Computed values

With r²SCAN, we obtain for Ru2IrNiSi8 [P2/m] a density of states within about 0.4 eV of the Fermi energy of 0.393 states/eV per atom.